Computed values

formula  space group  functional  theoretical density [g/cm³]  signed distance to the hull of all other phases (positive above) [meV atom⁻¹]  cohesive energy Ec [eV atom⁻¹]  electronic density of states at the Fermi level N(EF) [per eV per atom]
LaHfN2  R-3m  r2SCAN meta-GGA  10.02  -13  6.74  0.27